Simulation summary

compound  system  theory  remark  min E_seg vs. substitutional solute in bulk Ru (E_seg < 0: segregation favored) [eV]
Nb at the (11-22)[1-100] symmetric tilt grain boundary in hcp Ru  one solute atom per 0.95 nm²  r²SCAN  this method missed its lab check  -0.35